GeSnO4 (space group Cmmm) | DFT (PBE) | volume: 11.1 Å³/atom
Cu2InGaSe4 (space group I-4) | DFT (PBE) | volume: 24.1 Å³/atom
Hf₂Se₃Te (space group P-3m1, trigonal) | DFT-LDA | volume: 24.6 Å³/atom
AlBP₂ (space group P3m1, trigonal), -1% biaxial strain parallel to (0001) | PET-OMat-S (machine-learned potential) | volume: 15.9 Å³/atom
TiHfSi4 (space group F222) | DFT (PBE) | volume: 15.3 Å³/atom
Hf4S2Se3Te3 (space group P3m1) | PBE+D3(BJ) | volume: 25.2 Å³/atom
InCl₂ (space group Pnna, orthorhombic) | PET-OMat-S (machine-learned potential) | volume: 34.3 Å³/atom
Li₄TiCO₆ (space group C2, monoclinic) | MACE-MPA-0 (machine-learned potential) | volume: 10.4 Å³/atom
Hf₂NbTiO₈ (space group P-42m, tetragonal) | MACE-MPA-0 (machine-learned potential) | volume: 10.8 Å³/atom
AuIn (space group P4/mmm, tetragonal) | PET-OMat-S (machine-learned potential) | volume: 21.4 Å³/atom
TaTiCSn (space group Pmm2, orthorhombic), at 10 GPa | PET-MAD-S 1.6 (machine-learned potential) | volume: 16.8 Å³/atom
TaNb₃C₄ (space group Pmmm, orthorhombic) | MACE-MPA-0 (machine-learned potential) | volume: 11.4 Å³/atom
InGaN2 (space group P3m1) | DFT (PBE) | volume: 14.1 Å³/atom
stannite-type Cu₂CdSnTe₄ | PET-OMAD-S (machine-learned potential) | volume: 29.6 Å³/atom
BaSrTa2O6 (space group Amm2), +0.8% uniaxial strain along [100] | DFT (PBE) | volume: 13.7 Å³/atom
Na2MnV3O8 (space group R3) | SevenNet-0 (machine-learned potential) (remark: not the ground state) | volume: 11.9 Å³/atom